HSE predicts that MgB3N3Se (space group P-3, trigonal) has a computed VBM–CBM gap of 3.67 eV.

r²SCAN predicts that Zr4PtB6 (space group P-6m2, hexagonal) has a computed VBM–CBM gap of 0.00 eV.

HSE gives TlRuO3 (space group Fd-3m, cubic) a computed VBM–CBM gap of 0.00 eV.

r²SCAN predicts that In2RuO5 (space group P-1, triclinic) has a computed VBM–CBM gap of 0.34 eV.

HSE gives Cs6O(NO3)(N3)3 (space group R-3c, rhombohedral) a computed VBM–CBM gap of 2.54 eV.

HSE predicts that K2CuMn2(SeH)Se3 (space group Aem2, orthorhombic) has a computed VBM–CBM gap of 2.45 eV.

HSE gives La2CuTiO6 (space group Pca21) a computed VBM–CBM gap of 2.82 eV.

r2SCAN+rVV10 gives Lu2HgSiO6 (space group P4_2/nnm, tetragonal) a computed VBM–CBM gap of 1.38 eV.

HSE gives AcMgAgBiAs (space group P3m1) a computed VBM–CBM gap of 0.88 eV.

HSE gives Ac2NI3 (space group P-1, triclinic) a computed VBM–CBM gap of 3.85 eV.

r²SCAN gives ordered Ta0.5Nb0.5C (space group R-3m, rhombohedral) a computed VBM–CBM gap of 0.00 eV.

HSE predicts that PbMg2O4 (space group Pmma, orthorhombic) has a computed VBM–CBM gap of 1.73 eV.

G0W0 with spin-orbit coupling gives RbCaSb (space group P4/nmm, tetragonal) a computed VBM–CBM gap of 2.64 eV.

HSEsol gives CdIn4I6 (space group P4/mnc, tetragonal) a computed VBM–CBM gap of 1.82 eV.

r²SCAN gives Ti2MoN4 (space group Pnnm) a computed VBM–CBM gap of 0.00 eV.

r²SCAN predicts that LiFe2Pt (space group F-43m, cubic) has a computed VBM–CBM gap of 0.00 eV.

r2SCAN+rVV10 predicts that Ga3Bi5 (space group I4/mmm, tetragonal) has a computed VBM–CBM gap of 0.00 eV.

r²SCAN gives Ba2NiRuTe6 (space group P2_1/m, monoclinic) a computed VBM–CBM gap of 0.00 eV.

r2SCAN+rVV10 gives GeSe3S (space group P1, triclinic) a computed VBM–CBM gap of 1.19 eV.

r²SCAN predicts that NiGe6 (space group P-3m1, trigonal) has a computed VBM–CBM gap of 0.00 eV.

HSE predicts that Sr2Ge (space group Fm-3m, cubic) has a computed VBM–CBM gap of 0.76 eV.

r2SCAN+U predicts that BaLaAgFeO5 (space group P4/nmm, tetragonal) has a computed VBM–CBM gap of 0.00 eV.

r²SCAN predicts that LuOsPd (space group P-1, triclinic) has a computed VBM–CBM gap of 0.00 eV.

r²SCAN predicts that Mn4TiN4 (space group P-43m) has a computed VBM–CBM gap of 0.00 eV.